With hybrid DFT (HSE06), we obtain for C6H4ClN3O4 [P21] a theoretical bandgap energy of 2.97 eV. Calculations on Li4PdSnO6 [C2] with hybrid DFT (HSE06) yield a theoretical bandgap energy of 3.63 eV. With hybrid DFT (HSE06), we obtain for LaAlNpO6 [P-31c] a theoretical bandgap energy of 3.64 eV. With hybrid DFT (HSE06), we obtain for Ac$_3$O$_4$At [#123] a theoretical bandgap energy of 3.50 eV. Calculations on Rb$_4$Ce$_3$S$_8$ [#166] with hybrid DFT (HSE06) yield a theoretical bandgap energy of 1.95 eV. Calculations on Co3S4 [C2/m] with hybrid DFT (HSE06) yield a theoretical bandgap energy of 1.21 eV. With hybrid DFT (HSE06), we obtain for La$_2$AuGaTe$_5$ [#36] a theoretical bandgap energy of 0.45 eV. Calculations on Cs$_2$LiAgF$_4$ [#82] with DFT (r2SCAN) yield a theoretical bandgap energy of 3.33 eV. With hybrid DFT (HSE06), we obtain for Ba$_6$Au$_3$O [#36] a theoretical bandgap energy of 0.00 eV. Calculations on CaMgAmNbO$_6$ [#7] with hybrid DFT (HSE06) yield a theoretical bandgap energy of 3.06 eV. With hybrid DFT (HSE06), we obtain for Ba$_2$LaCu$_2$TaO$_8$ [#123] a theoretical bandgap energy of 2.65 eV. With hybrid DFT (HSE06), we obtain for Ac$_2$H$_2$TeS [#164] a theoretical bandgap energy of 2.80 eV. With hybrid DFT (HSE06), we obtain for RbHgRhCl$_6$ [#149] a theoretical bandgap energy of 3.60 eV. Calculations on Tl3NpPu2Te6 [C2/m] with hybrid DFT (HSE06) yield a theoretical bandgap energy of 1.39 eV. Calculations on C$_9$H$_6$Cd$_2$Cl$_3$N$_7$ [#4] with r2SCAN+rVV10 yield a theoretical bandgap energy of 3.51 eV. With DFT (r2SCAN), we obtain for Mg$_4$CuAg [#97] a theoretical bandgap energy of 0.00 eV.